First-principles data

r²SCAN predicts that the 24 Ga atoms in InGaZnO₄ (amorphous, low density, 5.53 g/cm³) (melt-quench model no. 5, without defects) (remark: such values missed their lab check; a learned potential made the glass) has an absolute gallium-71 quadrupolar coupling C_Q averaged over all gallium atoms of 17.3 MHz, a mean abs(C_Q) of ⁷¹Ga (21 sites, Ga–O CN = 4) of 17.5 MHz and a mean abs(C_Q) of ⁷¹Ga (3 sites, Ga–O CN = 5) of 16.0 MHz.
HSE06 on r2SCAN geometries predicts that the 6 Ga atoms in amorphous oxide with a metal composition of In:Ga:Zn = 10:1:1 (melt-quench model no. 1, without defects) (remark: such values missed their lab check; a learned potential made the glass) has an absolute gallium-71 quadrupolar coupling C_Q averaged over all gallium atoms of 17.7 MHz and a mean abs(C_Q) of ⁷¹Ga (5 sites, Ga–O CN = 4) of 16.7 MHz.